HSE06 on r2SCAN geometries gives an O atom (bonded to 3 In and 1 Zn; 2.68 Å from the defect) at an O vacancy holding two H (charge 0; as two H on metals; the missing O was bonded to 4 In and 1 Zn; nearest metals Zn at 1.7 Å, In at 2.4 Å, In at 2.6 Å, In at 2.7 Å and In at 2.7 Å) in amorphous In-Zn oxide (In:Zn = 5:1) (remark: such values missed their lab check; a learned potential made the glass) a ¹⁷O quadrupole coupling C_Q (eQV_zz/h) of 1.98 MHz.

ωB97X-D3(BJ) predicts that gaseous RuF2⁻ (quartet, anion of: ruthenium difluoride) has a zero-point energy E_ZP of 0.082 eV.

PBEsol ΔSCF on r2SCAN+rVV10 geometries predicts that a C atom (in CH3O3S; bonded to 3 H and S) of reacted MeSO3H (split into CH3O3S (on Mo) and H (on O)) on Mo(110) slab with a p(2×1) array of O adatoms in threefold-coordinated hollows (½ monolayer) (adsorbate coverage of 0.89 per nm²) (remark: not checked against measurements; other products may be lower; the hole is probably overscreened in this small cell) has a core-level C 1s binding-energy shift (relative to C bonded to 3 H and S in gaseous MeSO3H, after adding the adsorbate-free surface's work function) of -0.82 eV.

PBEsol on HSE06 geometries predicts that a vacancy of O in hexagonal La2O3 (P-3m1) (charge -1, spin 1/2, on the O site with 6 La at a mean 2.73 Å, about C3v symmetry, nucleus: La with 6 O at 2.34 to 2.73 Å, 6.13 Å from the atom with the most spin, mean of 3 alike) (remark: hardly checked against measurements for such a metal; this charge is never the stable one; the defect's images may have set the spin's place; the orbital term is left out, and may be large; the isotropic part lacks core polarization) has an isotropic hyperfine constant a_iso of ¹³⁹La of -6.39 MHz and an anisotropic ¹³⁹La hyperfine coupling constant b (A∥ = a + 2b) of -0.58 MHz.